Calculated properties

AuAl35N36 (#156) was studied in r²SCAN, where its E_f equals -1.51 eV atom⁻¹.